Calculated properties

| formula | space group | case | method | result |
|---|---|---|---|---|
| MoCoGa | F-43m | - | optB88-vdW | calculated HOMO-LUMO gap 0.000 eV |
| Au5Cu | - | slab cut parallel to the (010) plane, ~8 Å thick ({11-20} of the parent hexagonal lattice), outermost Au replaced by Li | PBEsol | workfunction 2.96 eV |